First-principles data

- CaPb2TeO6 (C2/m): HSE06 hybrid DFT average nearest-neighbor distance at the 6-coordinate Te site 1.925 Å
- Au3AgLi4Te4 (C2/m, no. 12): DFT (PBEsol) average nearest-neighbor distance at the 6-coordinate Te site 2.789 Å